At the RPA (VASP) level, O/Ni(111) shows an E<sub>ads</sub>(O) at 1/4 ML of -2.20 eV and a differential O chemisorption energy (1/4 → 1/2 ML) of -1.17 eV.